Simulation summary

Crystal & Space group & Functional & Calculated E_g [eV] \\
\hline
Fe₃BeSi₂ & #164 & GGA-PBEsol & 0.00 \\
NaLa₂Sb₃O₁₁ & #201 & r2SCAN meta-GGA & 1.84 \\
FePd2Be3 & P4/mmm & GGA-PBEsol & 0.00 \\
LaTaCuSi & #129 & r2SCAN meta-GGA & 0.00 \\